First-principles data

Formula & Space group & Case & Functional & Work function Φ [eV] & experiment \\
\hline
Ni4CoTe8 & P-3m1 & (02-21) facet, non-spin-polarized & r2SCAN & 4.9 & - \\
CaBe2Ge2-type NdIr2Si2 & - & (103) facet & r2SCAN & 4.2 & - \\
Ti3Mo2Tc2 & Cmcm & (021) facet & r2SCAN & 4.0 & - \\
La3CuO & Cmcm & (010) surface & r2SCAN & 2.8 & - \\
CuHg & P4/nmm & (100) facet & r2SCAN & 4.2 & - \\
Ac3GeTe2 & I4/mmm & (001) facet & r2SCAN+rVV10 & 2.9 & - \\
Pd3Au3Zn2Al4 & Immm & (100) facet & r2SCAN & 4.8 & - \\
Magnéli phase V8O15 & - & (001) facet & r2SCAN & 4.8 & - \\
V7Ir & I4/mmm & (101) facet & r2SCAN & 4.1 & - \\
Ni4IrPd3 & P4/mmm & (101) facet & r2SCAN & 4.7 & - \\
Sr2BiO4 & Pbam & (130) facet & r2SCAN+rVV10 & 4.6 & - \\
Mn3N4 & Pnma & (121) facet & r2SCAN & 5.2 & - \\
Ac2B15 & R-3m & (20-25) facet & r2SCAN & 4.1 & - \\
OsBeSi & Ama2 & (110) facet & r2SCAN & 4.9 & - \\
CsCl-type CoSi & - & (211) facet & r2SCAN & 4.9 & CoSi (P213): work function = 4.87 eV (polycrystal) \\
Sc17Ti4Ta4C21 & P-1 & (010) surface & r2SCAN & 3.8 & - \\